Computed values

C3≡Si• dangling bond near the SiO₂/4H-SiC polar-face interfaces, model 3, 0.6 Å into the 4H-SiC from interface 1, the Si face, (0001), of 4H-SiC against SiO2, total charge 0, reaction: Si• + HCl → Si-Cl + H
functional: r2SCAN+rVV10
remark: one path at one site in one model; the released atom ends up bonded, not free; not checked against measurements
energy of the initial state with respect to the neutral dangling bond plus free HCl: -0.17 eV
apparent reaction barrier measured from the isolated neutral dangling bond and gaseous HCl: 0.33 eV
energy of the final state with respect to the neutral dangling bond plus free HCl: -2.58 eV

reaction Ir(hfac)(CO)2* → Ir(CO)2* + hfac* on Ir(111) precovered with 7.4 Si per nm², 1.61 nm² cell, hfac: hexafluoroacetylacetonate
functional: r2SCAN+rVV10//rev-vdW-DF2
remark: the same calculation in rev-vdW-DF2 missed its lab check on clean surfaces' barriers; the surface itself rearranges; only an estimate, as no saddle converged
activation energy (E_a) relative to the adsorbed reactant state: 1.37 eV

CH₃-Si(111) (every atop Si site bearing one CH₃), etch step (*Si)3Si(CH3) + HBr(g) → (*Si)2SiBr(CH3) + *SiH (HBr breaking the Si-Si back bond), cell area 1.15 nm²
functional: HSE06-D3(BJ)//r2SCAN+rVV10
remark: its k-points omit Γ, so the gap may be too wide
calculated HOMO–LUMO gap of the thin slab before the step, including surface states: 1.81 eV
highest occupied level of the slab relative to the vacuum level before reaction: -4.37 eV
E_LUMO − E_vac of the slab before reaction: -2.56 eV
calculated electronic band gap of the thin slab model at the end of the step, including surface states, with any evolved gas removed: 1.87 eV
slab HOMO energy vs. vacuum after reaction, with any gas-phase product removed: -4.64 eV
bottom of the slab's unoccupied states relative to vacuum at the end of the step, with any evolved gas removed: -2.76 eV

Si0.5Ge0.5(100)-(2×1), with one Cl on each dimer atom, O atom (in O3Ru; bonded to Ru, and to 2 Si of the surface) of reacted RuO4 (split into O2Ru (on Ge and Si), O (on Ge and Si) and O (on Si)), coverage 0.82 per nm²
functional: HSE06 ΔSCF on r2SCAN+rVV10 geometries
remark: its lab check passed, but had no case like this; one random arrangement of the alloy; other products may be lower
O 1s core ionization energy (relative to the vacuum level of the surface with no adsorbate, calibrated using one experimental peak): 537.94 eV